DFT results

When N substituting for O (next to 2 Bi and 2 In) in In2BiO5 (C2/c) (1 in 20) is calculated with r²SCAN, the unit-cell parameter a is 11.02 Å, the b-axis length is 5.664 Å, the length of lattice vector c is 7.677 Å, the average nearest-neighbor distance at the 4-coordinate dopant site is 2.237 Å and the relative change in mean atomic volume is -0.797 %.

We ran HSE12s+SOC on the (100) Au2BaGaGe surface (P4/nmm) (4.6 Å thin film) and found that its calculated E_g is 0.00 eV.

When Al_Zn (next to 3 S and 1 Te) in SSeTe2Zn4 (R3m) (1-in-16 replacement) is calculated with r²SCAN, the calculated max. energy gap near E_F is 0.754 eV and the calculated HOMO-LUMO gap is 0.000 eV.

We ran r2SCAN+SOC on Ta substituting for In in Nb3In (Pm-3n) (1 in 8) and found that its N(E) within ~0.4 eV of E_F is 1.117 states/eV per atom.